Simulation summary

amorphous InGaZnO4 of low density (5.53 g/cm³), In atom (bonded to 5 O; 3.53 Å from the defect) at an O vacancy holding one H (charge -1; as H on metal; the missing O was bonded to 1 Ga and 2 Zn; nearest metals Ga at 1.8 Å, Zn at 2.1 Å, Zn at 2.6 Å, In at 2.9 Å and Ga at 3.1 Å) by r2SCAN (remark: not checked against measurements; a learned potential made the glass; the structure isn't a minimum in HSE06; it may ionize in a larger cell; metals trap two of the electrons, and in HSE06 such forms are almost never as stable as charge +1; includes a lasting rearrangement of the glass; without the cell's charged background, about 0.2 eV higher per unit of positive charge; with the core hole its sign may differ) -> initial-state In 1s binding-energy shift (relative to its element's mean in the defect-free film) 0.19 eV, initial-state In 1s binding-energy shift (relative to the same atom without the defect) -0.07 eV